aqueous cleavage of the B-O bond of B(OH)2-OSi(OH)3 (a cluster model of borosilicate glass) by HF with acetic acid, microsolvated by 3 additional H2O, c(preassociated etchant) = 1 mol/L, associative path by LC-ωPBE-D3(BJ)/SMD//B3LYP-D4 (remark: this method missed its lab check) => Gibbs energy barrier at 25 °C (largest rise from the reactants or any minimum reached first) 43.1 kJ/mol, log10 of the Eyring rate per bond in s⁻¹ (25 °C, 1 mol/L of preassociated etchant) 5.2
reaction of H3PO4(aq) with the low-k SiOCH model cluster Si(OH)3-CH3 that cleaves the Si–C bond, 3 extra explicit H2O, [etchant] = 1 M, dissociative mechanism by PBE0-D3(BJ)/SMD//B3LYP-D4 (remark: this method missed its lab check) => Gibbs energy barrier at 25 °C (largest rise from the reactants or any minimum reached first) 158.8 kJ/mol, log10 of the Eyring rate per bond in s⁻¹ (25 °C, 1 mol/L of etchant) -15.0
aqueous cleavage of the Si-H bond of Si(OH)-H on an edge of a ten-atom cage cut from silicon and capped with H, as on a (100) face (a cluster model of silicon) by HF2⁻, associative pathway, 3 additional explicit waters, etchant concentration 1 mol/L by r2SCAN-D4/SMD//B3LYP-D4 (remark: this method missed its lab check) => Gibbs energy barrier at 25 °C (largest rise from the reactants or any minimum reached first) 59.2 kJ/mol, log10 of the Eyring rate per bond in s⁻¹ (25 °C, 1 mol/L of etchant) 2.4
aqueous cleavage of the Ge-Ge bond of GeH2(GeH3)-GeH3 (a cluster model of germanium) by HF with H3O⁺, with 3 extra waters treated explicitly, 1 mol L⁻¹ preassembled etchant, direct pathway involving no adduct by ωB97M-V/C-PCM//B3LYP-D4 (remark: this method missed its lab check; ωB97M-V's barriers for Ge and SiGe are far above those from measured etch rates) => Gibbs energy barrier at 25 °C (largest rise from the reactants or any minimum reached first) 205.2 kJ/mol, log10 of the Eyring rate per bond in s⁻¹ (25 °C, 1 mol/L of preassociated etchant) -23.2
hydrolytic Si–O cleavage facilitated by aqueous F⁻ in a Si(OSiH3)2F-OSiH3 cluster representing SiO2, associative pathway, 3 additional explicit waters, etchant concentration 1 mol/L by r2SCAN-D4/SMD//B3LYP-D4 (remark: this method missed its lab check) => Gibbs energy barrier at 25 °C (largest rise from the reactants or any minimum reached first) 44.2 kJ/mol, log10 of the Eyring rate per bond in s⁻¹ (25 °C, 1 mol/L of etchant) 5.1
reaction of H3PO4(aq) with the low-k SiOCH model cluster Si(OSiH3)2(CH3)-OSiH3 that cleaves the Si–O bond, associative pathway, 3 additional explicit waters, etchant concentration 1 mol/L by r2SCAN-D4/SMD//B3LYP-D4 (remark: this method missed its lab check) => Gibbs energy barrier at 25 °C (largest rise from the reactants or any minimum reached first) 84.5 kJ/mol, log10 of the Eyring rate per bond in s⁻¹ (25 °C, 1 mol/L of etchant) -2.0
the aqueous cleavage of the Si-O bond of SiF3-OSi(CH3)3 (a cluster model of a silylated oxide or low-k film) by OH⁻, 3 further explicit waters, etchant at 1 mol/L, associative path by r2SCAN-D4/SMD//B3LYP-D4 (remark: this method missed its lab check) => Gibbs energy barrier at 25 °C (largest rise from the reactants or any minimum reached first) 61.7 kJ/mol, log10 of the Eyring rate per bond in s⁻¹ (25 °C, 1 mol/L of etchant) 2.0
oxidation of the Ge–Si linkage in the SiGe model compound Ge(SiH3)F2–SiH3 with AcOOH in H2O, microsolvated by 3 additional H2O, c(etchant) = 1 mol/L, oxidation in multiple steps by LC-ωPBE-D3(BJ)/SMD//B3LYP-D4 (remark: this method missed its lab check; ωB97M-V's barriers for Ge and SiGe are far above those from measured etch rates) => Gibbs energy barrier at 25 °C (largest rise from the reactants or any minimum reached first) 94.9 kJ/mol, log10 of the Eyring rate per bond in s⁻¹ (25 °C, 1 mol/L of etchant) -3.8